{"compound": "adlayer of acac on Si-terminated NiSi2(111)", "system": "1.15 nm² cell, acac: acetylacetonate", "method": "r²SCAN+rVV10//rev-vdW-DF2", "remark": "not checked against measurements", "mean formation energy per adsorbate at 0.9 per nm², referenced to CH₄(g), H₂O(g) and H₂(g) [eV]": 4.54, "mean formation energy per adsorbate at 1.7 per nm², referenced to CH₄(g), H₂O(g) and H₂(g) [eV]": 4.61, "mean formation energy per adsorbate at 2.6 per nm², referenced to CH₄(g), H₂O(g) and H₂(g) [eV]": 4.80, "mean formation energy per adsorbate at 3.5 per nm², referenced to CH₄(g), H₂O(g) and H₂(g) [eV]": 4.97, "mean formation energy per adsorbate at 4.3 per nm², referenced to CH₄(g), H₂O(g) and H₂(g) [eV]": 5.05, "mean formation energy per adsorbate at 5.2 per nm², referenced to CH₄(g), H₂O(g) and H₂(g) [eV]": 5.23}
{"compound": "Si-terminated (210) surface of TiSi (indexed with b < c < a) with a layer of adsorbed Br atoms", "system": "slab area 0.97 × 10⁻¹⁴ cm² per cell", "method": "r²SCAN+rVV10//rev-vdW-DF2", "remark": "not checked against measurements; at best metastable in rev-vdW-DF2; lies above a mixture of thinner and denser layers in rev-vdW-DF2", "adsorbate formation energy averaged over the layer, 11.3 nm⁻², with the chemical potential set by Br₂(g) [eV]": -1.10}
{"compound": "layer of adsorbed SiCl on Ni/Si-terminated NiSi(010) (lattice parameters b < a < c)", "system": "slab area 1.16 × 10⁻¹⁴ cm² per cell", "method": "r²SCAN+rVV10//rev-vdW-DF2", "remark": "not checked against measurements", "mean formation energy per adsorbate at 0.9 per nm², referenced to SiH₄(g), HCl(g) and H₂(g) [eV]": -1.92, "mean formation energy per adsorbate at 6.9 per nm², referenced to SiH₄(g), HCl(g) and H₂(g) [eV]": -2.03, "mean formation energy per adsorbate at 7.8 per nm², referenced to SiH₄(g), HCl(g) and H₂(g) [eV]": -1.83, "mean formation energy per adsorbate at 8.7 per nm², referenced to SiH₄(g), HCl(g) and H₂(g) [eV]": -1.64}
{"compound": "an adlayer of atomic H on Ru(10-15)", "system": "1.35 nm² cell", "method": "r²SCAN+rVV10//rev-vdW-DF2", "adsorbate formation energy averaged over the layer, 0.7 nm⁻², with the chemical potential set by H₂(g) [eV]": -0.75, "adsorbate formation energy averaged over the layer, 3.0 nm⁻², with the chemical potential set by H₂(g) [eV]": -0.76, "adsorbate formation energy averaged over the layer, 5.9 nm⁻², with the chemical potential set by H₂(g) [eV]": -0.74, "adsorbate formation energy averaged over the layer, 8.9 nm⁻², with the chemical potential set by H₂(g) [eV]": -0.69, "adsorbate formation energy averaged over the layer, 11.8 nm⁻², with the chemical potential set by H₂(g) [eV]": -0.66, "adsorbate formation energy averaged over the layer, 14.8 nm⁻², with the chemical potential set by H₂(g) [eV]": -0.62}
{"compound": "an adlayer of atomic F on Mo/Si-terminated tetragonal MoSi2(110)", "system": "1.25 nm² cell", "method": "RPBE//rev-vdW-DF2", "remark": "not checked against measurements; the surface itself rearranges; at best metastable in rev-vdW-DF2", "adsorbate formation energy averaged over the layer, 11.2 nm⁻², with the chemical potential set by F₂(g) [eV]": -3.12, "adsorbate formation energy averaged over the layer, 13.6 nm⁻², with the chemical potential set by F₂(g) [eV]": -2.98}
{"compound": "CHC adlayer on the Si-terminated C54 TiSi₂(111) surface", "system": "slab area 1.36 × 10⁻¹⁴ cm² per cell", "method": "RPBE//rev-vdW-DF2", "remark": "not checked against measurements", "average formation energy per adsorbate at a coverage of 0.7 nm⁻², relative to gas-phase CH₄ and H₂ [eV]": 3.68, "average formation energy per adsorbate at a coverage of 2.9 nm⁻², relative to gas-phase CH₄ and H₂ [eV]": 3.67}
{"compound": "CoSi₂(111)-Si surface carrying an atomic Co adlayer", "system": "slab area 1.12 × 10⁻¹⁴ cm² per cell", "method": "r²SCAN+rVV10//rev-vdW-DF2", "remark": "not checked against measurements; the surface itself rearranges; may include the slab's own magnetism", "E_f per adsorbate at 23.3 nm⁻² (average, referenced to bulk Co) [eV]": 0.28}
{"compound": "adlayer of Cp on Ni(111)", "system": "slab area 0.85 × 10⁻¹⁴ cm² per cell", "method": "rev-vdW-DF2", "remark": "not checked against measurements", "average formation energy per adsorbate at a coverage of 1.2 nm⁻², relative to gas-phase CH₄ and H₂ [eV]": 4.16, "average formation energy per adsorbate at a coverage of 2.4 nm⁻², relative to gas-phase CH₄ and H₂ [eV]": 4.37, "average formation energy per adsorbate at a coverage of 3.5 nm⁻², relative to gas-phase CH₄ and H₂ [eV]": 4.58}
{"compound": "CH₃O* adlayer on ε-TaN(101̄1) (N termination)", "system": "slab area 1.12 × 10⁻¹⁴ cm² per cell", "method": "r²SCAN+rVV10//rev-vdW-DF2", "remark": "not checked against measurements", "mean formation energy per adsorbate at 8.9 per nm², referenced to CH₄(g), H₂O(g) and H₂(g) [eV]": -0.58, "mean formation energy per adsorbate at 10.7 per nm², referenced to CH₄(g), H₂O(g) and H₂(g) [eV]": -0.27}
{"compound": "CHC* on Si-terminated PtSi(011) (axis setting b < a < c)", "system": "slab area 1.58 × 10⁻¹⁴ cm² per cell", "method": "rev-vdW-DF2", "remark": "not checked against measurements", "average formation energy per adsorbate at a coverage of 0.6 nm⁻², relative to gas-phase CH₄ and H₂ [eV]": 3.52, "average formation energy per adsorbate at a coverage of 2.5 nm⁻², relative to gas-phase CH₄ and H₂ [eV]": 3.52, "average formation energy per adsorbate at a coverage of 5.1 nm⁻², relative to gas-phase CH₄ and H₂ [eV]": 3.52, "average formation energy per adsorbate at a coverage of 6.3 nm⁻², relative to gas-phase CH₄ and H₂ [eV]": 3.72}
{"compound": "O adlayer on the mixed Al/Ir-terminated IrAl(110) surface", "system": "slab area 1.02 × 10⁻¹⁴ cm² per cell", "method": "r²SCAN+rVV10//rev-vdW-DF2", "remark": "not checked against measurements", "adsorbate formation energy averaged over the layer, 1.0 nm⁻², with the chemical potential set by O₂(g) [eV]": -2.85, "adsorbate formation energy averaged over the layer, 3.9 nm⁻², with the chemical potential set by O₂(g) [eV]": -3.12, "adsorbate formation energy averaged over the layer, 5.9 nm⁻², with the chemical potential set by O₂(g) [eV]": -3.11, "adsorbate formation energy averaged over the layer, 7.8 nm⁻², with the chemical potential set by O₂(g) [eV]": -3.11}
{"compound": "H adatom overlayer on Si-terminated WSi₂(112) (tetragonal phase)", "system": "slab area 1.24 × 10⁻¹⁴ cm² per cell", "method": "RPBE//rev-vdW-DF2", "remark": "not checked against measurements; lies above a mixture of thinner and denser layers in rev-vdW-DF2", "adsorbate formation energy averaged over the layer, 14.5 nm⁻², with the chemical potential set by H₂(g) [eV]": -0.10}